Computed values

1. non-crystalline Ga-Zn oxide of metal composition Ga:Zn = 2:1, Zn atom (bonded to 4 O; 3.37 Å from the defect) at an O vacancy holding one H (charge -1; as H on metal; the missing O was bonded to 2 Ga and 1 Zn; nearest metals Ga at 1.6 Å, Zn at 1.8 Å, Ga at 3.1 Å, Zn at 3.4 Å and Ga at 3.5 Å): r2SCAN meta-GGA (remark: not checked against measurements; a learned potential made the glass; metals trap two of the electrons; without the cell's charged background, about 0.2 eV higher per unit of positive charge; with the core hole its sign may differ) ΔE_B(Zn 1s, initial state) with respect to the pristine-film Zn average -0.25 eV, Zn 1s binding energy shift in the initial-state approximation, relative to the same atom without the defect -0.08 eV